| crystal | symmetry | method | result |
|---|---|---|---|
| Ba1 Fe4 O7 | P63/m | r2SCAN+U | mean Bader basin volume (Ba) 25.4 Å³; mean Bader basin volume (Fe) 8.3 Å³; mean Bader basin volume (O) 14.1 Å³ |
| SrAg2SiF8 | P2/m | r2SCAN shifted to the HSE06 gap | refractive index at long wavelengths 1.51; electronic permittivity 2.28; refractive index at 589 nm 1.52; birefringence at long wavelengths 0.016; birefringence at 589 nm 0.017; Abbe number 70 |
| La5 O12 V2 | C2 | HSE06 | calculated band gap 2.88 eV |
| Ca3 Si4 Sr2 | P21/c | r2SCAN | mean Bader charge (Sr) 1.33 e; mean Bader charge (Ca) 1.34 e; mean Bader charge (Si) -1.67 e |
| NaInSeS | I212121 | r2SCAN+rVV10 | mean Bader charge (Na) 0.86 e; mean Bader charge (In) 1.26 e; mean Bader charge (Se) -1.01 e; mean Bader charge (S) -1.11 e |
| FeVO4-II | - | r2SCAN+U | electrons per atom (filled shells, Fe 3d) 5.6; band centre from the valence band top (filled shells, Fe 3d) -5.79 eV; electrons per atom (filled shells, V 3d) 2.9; band centre from the valence band top (filled shells, V 3d) -3.20 eV; electrons per atom (filled shells, O 2p) 4.9; band centre from the valence band top (filled shells, O 2p) -2.45 eV |
| SrIrGa2 | Cmcm | r2SCAN | states at Fermi level with spin-orbit coupling 0.46 per eV per atom |
| Ca1 H4 O8 P2 | P-1 | r2SCAN | elastic constant (C11) 65.7 GPa; elastic constant (C12) 12.9 GPa; elastic constant (C13) 32.6 GPa; elastic constant (C22) 40.7 GPa; elastic constant (C23) 14.6 GPa; elastic constant (C33) 55.3 GPa |
| Pt2TiIn | Pmmn | r2SCAN | interband ε2 (3 eV) 18; interband ε2 (5 eV) 9.3 |
| Ag3 F8 Pd1 | R-3m | r2SCAN | unscreened plasma energy of free electrons 1.28 eV; least unscreened plasma energy over polarisations 1.13 eV; lowest plasmon 0.68 eV; width of clear window above plasmon 0.25 eV; sunlight absorbed by an opaque piece 80 %; daylight through a 10 nm film 71 % |
| SrPa2F11 | Ibam | r2SCAN | nearest neighbours (Pa–F) 2.14 Å; nearest neighbours (Sr–F) 2.50 Å |
| Ca1 F6 Na1 V1 | P42nm | r2SCAN+U | Curie Weiss temperature 0.032 K |
| Sc6Sb2AsSe3 | C2/m | r2SCAN | mean interband ε2 from 800 to 2500 nm 9.3 |
| Ti2CrPt2CuAl2 | P-4m2 | r2SCAN | sizes of spin moments (with spin-orbit coupling, Cr) 0.45 μB |
| Rh6IrZn | P4/mmm | r2SCAN | bulk modulus 264 GPa |
| HfCo4Au | F-43m | r2SCAN | states at the Fermi level per eV per atom of its element (Hf 5d) 0.68; states at the Fermi level per eV per atom of its element (Co 3d) 1.16; states at the Fermi level per eV per atom of its element (Au 5d) 0.13 |